First-principles data

crystal; case; theory; remark; result
a-GaZnO (Ga:Zn = 1:1); O atom (bonded to 1 Ga and 2 Zn at 1.81 to 1.98 Å) (the lower in coupling of 2 such), pristine structure from quench run 5; LAK on r²SCAN geometries; "such values missed their lab check; a learned potential made the glass"; C_Q (e²qQ/h) of ¹⁷O 4.36 MHz
a-InGaO (In:Ga = 1:5); "O atom (bonded to 1 In and 2 Ga; 3.04 Å from the defect) at interstitial H (charge +1; as a hydroxyl; nearest metals Ga at 2.4 Å, Ga at 2.5 Å, Ga at 2.7 Å, Ga at 2.7 Å and In at 3.5 Å)"; r²SCAN; "such values missed their lab check; a learned potential made the glass; includes a lasting rearrangement of the glass"; "C_Q (e²qQ/h) of ¹⁷O 4.46 MHz; quadrupolar asymmetry 0.12"
a-InGaO (In:Ga = 1:2); "O atom (bonded to 3 In and 1 Ga; 3.63 Å from the defect) at interstitial H (charge -1; as a hydroxyl; nearest metals Ga at 2.4 Å, Ga at 2.6 Å, In at 2.6 Å, Ga at 2.7 Å and In at 3.0 Å)"; LAK on r²SCAN geometries; "such values missed their lab check; a learned potential made the glass; metals trap two of the electrons, and in HSE06 such forms are almost never as stable as charge +1"; C_Q (e²qQ/h) of ¹⁷O -2.58 MHz
amorphous In-Ga-Zn oxide (In:Ga:Zn = 1:4:1); O atom (bonded to 2 In and 2 Ga at 1.91 to 2.31 Å), defect-free, quenched sample 4; LAK on r²SCAN geometries; "such values missed their lab check; a learned potential made the glass"; C_Q (e²qQ/h) of ¹⁷O -2.06 MHz
a-GaZnO (Ga:Zn = 1:5); "O atom (bonded to 1 Ga and 2 Zn; 3.47 Å from the defect) at interstitial H (charge -1; as a hydroxyl; nearest metals Zn at 2.4 Å, Ga at 2.4 Å, Zn at 2.5 Å, Zn at 2.7 Å and Zn at 2.7 Å)"; r²SCAN; "such values missed their lab check; a learned potential made the glass; metals trap two of the electrons, and in HSE06 such forms are almost never as stable as charge +1; includes a lasting rearrangement of the glass"; "C_Q (e²qQ/h) of ¹⁷O 3.30 MHz; quadrupolar asymmetry 0.49"
a-GaZnO (Ga:Zn = 5:1); "O atom (neighbours Ga at 1.82 Å (which has 4 O), Ga at 1.84 Å (3 O), Ga at 1.88 Å (5 O); 2.59 Å from the defect) at an O vacancy holding two H (charge 0; as two H on metals; the missing O was bonded to 3 Ga; nearest metals Ga at 1.7 Å, Ga at 1.9 Å, Ga at 2.3 Å, Ga at 3.3 Å and Ga at 3.4 Å)"; HSE06 on r²SCAN geometries; "such values missed their lab check; a learned potential made the glass"; "C_Q (e²qQ/h) of ¹⁷O 5.23 MHz; quadrupolar asymmetry 0.81"
amorphous multicomponent oxide with In, Ga and Zn cations in a mole ratio of 3:2:1; O atom (bonded to 2 In and 1 Ga at 1.82 to 2.22 Å), pristine structure from quench run 6; LAK on r²SCAN geometries; "such values missed their lab check; a learned potential made the glass"; C_Q (e²qQ/h) of ¹⁷O 5.18 MHz